Formula & Symmetry & Case & Theory & Result \\
\hline
CuFeSeTe & R3m & - & DFT-PBEsol & magnetic moment 0.67 μB per atom \\
W$_3$Re & P2/m & +1% biaxial strain in the (001) plane & DFT-PBE & density of states within about 0.2 eV of the Fermi level 0.733 states/eV per atom; mean Fermi velocity 5.880 10⁵ m/s; energy relative to the unstrained cell 5.130 meV/atom; mean in-plane stress, positive in tension 5.171 GPa \\